DFT results

At the HSE06 level, ordered PbS0.25Se0.5Te0.25 (P4/mmm, #123) (+1% equibiaxial strain in (001), other strain components zero) shows a calculated smallest direct gap of 0.644 eV.